Computed values

A neutral Co-on-Si antisite (site 1 of 2) in CoPtSi2 (Pmn21) (32-atom cell) was studied in PBEsol, where its average outward displacement of the defect's nearest neighbors equals 0.012 Å and its largest displacement magnitude among host-lattice atoms equals 0.146 Å.
Within PBE+D3(BJ), a sheet of MnBi2Se2Te2 (R-3m) (2 layers) is found to have an ionisation energy of 4.59 eV.